First-principles data

tetragonal CaMgIn (P4/nmm, #129), 3 GPa by hybrid DFT (HSE06) -> density of states within about 0.2 eV of the Fermi level 0.402 states/eV per atom
orthorhombic TaW₂MoAs₄ (Pmm2, #25) by optB88-vdW -> density of states within about 0.2 eV of the Fermi level 0.560 states/eV per atom
tetragonal SrMg₂PtGa (I4mm, #107) by M06-SX -> density of states within about 0.2 eV of the Fermi level 0.391 states/eV per atom
tetragonal Ru₂Al₃ (I4/mmm, #139) by hybrid DFT (HSE06) -> density of states within about 0.2 eV of the Fermi level 0.176 states/eV per atom
RuIn2 (Fddd), at 3 GPa by DFT (r2SCAN) -> density of states within about 0.2 eV of the Fermi level 0.113 states/eV per atom
tetragonal Ta₂VRh (P4/mmm, #123) by optB88-vdW -> density of states within about 0.2 eV of the Fermi level 0.847 states/eV per atom, mean Fermi velocity 3.262 10⁵ m/s
orthorhombic CoNiPd (Imm2, #44) by GAM -> density of states within about 0.2 eV of the Fermi level 0.977 states/eV per atom, mean Fermi velocity 2.975 10⁵ m/s, spin polarisation near the Fermi level -73.47 %, largest spin moment on one atom 2.045 μB
orthorhombic ordered Ge₀.₅Si₂.₅C (Amm2, #38), 4.5 GPa by GFN1-xTB (tight binding) -> density of states within about 0.2 eV of the Fermi level 0.151 states/eV per atom
hexagonal Ta₄Ti₃ (P6/mmm, #191) by DFT-PBEsol -> density of states within about 0.2 eV of the Fermi level 1.462 states/eV per atom, shear modulus (Hill average) 25.30 GPa, Young's modulus (Hill average) 72.11 GPa, elastic constant C11 185.3 GPa, elastic constant C12 129.0 GPa, elastic constant C13 146.1 GPa
monoclinic HfTi₄Mn (C2/m, #12) by N12 -> density of states within about 0.2 eV of the Fermi level 0.962 states/eV per atom
hexagonal LiCu₆Ge (P6̄m2, #187) by DFT (r2SCAN) -> density of states within about 0.2 eV of the Fermi level 0.263 states/eV per atom
CsCl-type CoSi, uniaxial [001] strain of +1% by DFT (r2SCAN) -> density of states within about 0.2 eV of the Fermi level 0.460 states/eV per atom, mean Fermi velocity 2.792 10⁵ m/s, spin polarisation near the Fermi level -62.28 %, largest spin moment on one atom 0.971 μB, energy relative to the unstrained cell 0.833 meV/atom, uniaxial stress, positive in tension 2.368 GPa
tetragonal SrGa₃Al (I4mm, #107) by DFT (r2SCAN) -> density of states within about 0.2 eV of the Fermi level 0.201 states/eV per atom, Drude plasma energy (mean over directions) 4.688 eV, Drude plasma energy (in the basal plane) 5.415 eV, Drude plasma energy (along c) 2.700 eV, resistivity times mean free path, ρλ (mean over directions) 22.63 10⁻¹⁶ Ω m², resistivity times mean free path, ρλ (in the basal plane) 17.40 10⁻¹⁶ Ω m²
tetragonal ordered Cs₀.₅K₀.₅InPb (P4mm, #99), [100]–[001] shear strain: +2.25% by r2SCAN+rVV10 (remark: doubtful) -> density of states within about 0.2 eV of the Fermi level 0.175 states/eV per atom
Ta3Al2Si4 (C2) by revTPSS -> density of states within about 0.2 eV of the Fermi level 0.198 states/eV per atom
orthorhombic TiHfCN (Pmm2, #25), keeping the TiNbCN lattice by DFT (r2SCAN) -> density of states within about 0.2 eV of the Fermi level 0.556 states/eV per atom, mean Fermi velocity 2.969 10⁵ m/s, Drude plasma energy (mean over directions) 3.727 eV, resistivity times mean free path, ρλ (mean over directions) 12.65 10⁻¹⁶ Ω m²
orthorhombic PtPd₂ (Cmcm, #63) by WC -> density of states within about 0.2 eV of the Fermi level 1.959 states/eV per atom
trigonal Ni₃Co₄Ge₂ (P3̄m1, #164) by HISS -> density of states within about 0.2 eV of the Fermi level 0.221 states/eV per atom, spin polarisation near the Fermi level -12.46 %, largest spin moment on one atom 1.961 μB
tetragonal ordered BaZn₀.₅Cd₀.₅ (P4/mmm, #123), keeping the Ba₂ZnIn lattice by hybrid DFT (HSE06) -> density of states within about 0.2 eV of the Fermi level 0.683 states/eV per atom, mean Fermi velocity 6.233 10⁵ m/s
CrB-type TaB, -0.8% biaxial strain parallel to (001) by DFT-PBEsol -> density of states within about 0.2 eV of the Fermi level 0.203 states/eV per atom, mean Fermi velocity 6.677 10⁵ m/s, energy relative to the unstrained cell 2.804 meV/atom, mean in-plane stress, positive in tension -5.260 GPa
ZrNb2WP4 (Pmm2), on the lattice of TaNb2WP4 by DFT (r2SCAN) -> density of states within about 0.2 eV of the Fermi level 0.329 states/eV per atom
rhombohedral Zr₂InN (R3m, #160) by DFT (r2SCAN) -> density of states within about 0.2 eV of the Fermi level 0.427 states/eV per atom, mean Fermi velocity 4.211 10⁵ m/s, Drude plasma energy (mean over directions) 3.671 eV, Drude plasma energy (in the basal plane) 4.030 eV, Drude plasma energy (along c) 2.819 eV, resistivity times mean free path, ρλ (mean over directions) 18.05 10⁻¹⁶ Ω m²
orthorhombic CrB₄ (Immm, #71), uniaxial [100] strain of -1.6% by AM05 -> density of states within about 0.2 eV of the Fermi level 0.090 states/eV per atom
orthorhombic Ti₄C₃O (Cmmm, #65) by DFT-PBEsol -> density of states within about 0.2 eV of the Fermi level 0.315 states/eV per atom